At the r2SCAN level, tetragonal Ir5CuAl4 [P4/mmm, #123] (on the lattice of Ni5CuAl4) shows an average DOS within approximately ±0.2 eV of the Fermi level of 0.208 states/eV per atom. At the SOGGA level, trigonal IrAgCu2Al4 [P3m1, #156] shows an average DOS within approximately ±0.2 eV of the Fermi level of 0.233 states/eV per atom. At the PBEsol level, cubic IrPdCuGa [F-43m, #216] (at 10 GPa) shows an average DOS within approximately ±0.2 eV of the Fermi level of 0.337 states/eV per atom and a mean carrier speed at the Fermi energy of 5.810 10⁵ m/s. According to vdW-DF2, trigonal Co2AlGe2 [P-3m1, #164] (+1% biaxial strain in the (0001) plane) has an average DOS within approximately ±0.2 eV of the Fermi level of 0.403 states/eV per atom, a strain energy per atom of 1.230 meV per atom and an average of the two in-plane principal stresses (tension taken as positive) of 1.447 GPa. At the r2SCAN level, trigonal V2Fe [P-3m1, #164] shows an average DOS within approximately ±0.2 eV of the Fermi level of 0.448 states/eV per atom. At the r2SCAN level, orthorhombic VMo3 [Immm, #71] shows an average DOS within approximately ±0.2 eV of the Fermi level of 0.474 states/eV per atom, a mean carrier speed at the Fermi energy of 6.881 10⁵ m/s, an unscreened plasma energy averaged over polarisation directions of 7.244 eV and a direction-averaged resistivity scaling figure of merit (ρ0λ) of 7.883 10⁻¹⁶ Ω m². According to optB88-vdW, tetragonal YAu2Ge2 [I4/mmm, #139] has an average DOS within approximately ±0.2 eV of the Fermi level of 0.281 states/eV per atom. According to LDA, cubic Sc3Ga [Pm-3m, #221] has an average DOS within approximately ±0.2 eV of the Fermi level of 1.469 states/eV per atom, a mean carrier speed at the Fermi energy of 2.037 10⁵ m/s, an isotropic shear modulus μ (Hill approximation) of 43.97 GPa, a Hill-averaged Young's modulus of 110.4 GPa, an elastic constant C11 of 122.8 GPa and an elastic constant C12 of 51.48 GPa.